First-principles data

crystal & symmetry & system & theory & result \\
\hline
MnN & No. 87 & (110) face, thickness t = 15.8 Å & DFT-PBEsol & surface energy per unit area 1.0 J/m^2 \\
Cs2PtCl2Br2 & No. 25 & point defect Pt_{Br}⁰, 28-atom supercell & DFT-r2SCAN & calculated energy gap between occupied and unoccupied states 0.616 eV \\
ScTiSnN & P-3m1 & neutral Sn-on-Ti antisite, 32-atom cell & DFT-HSE06 & electronic density of states near the Fermi level (within about 0.4 eV) 0.352 states/eV per atom \\
Mg2PbSnSe4 & No. 25 & point defect Pb_{Sn}⁰, 32 atoms per supercell, pure elements as reference & DFT-r2SCAN & defect formation enthalpy ΔHf -0.6 eV \\